Co3GaMg2 (space group No. 166)
functional: hybrid DFT (HSE06)
remark: doubtful
mean atomic volume: 15 Å^3/atom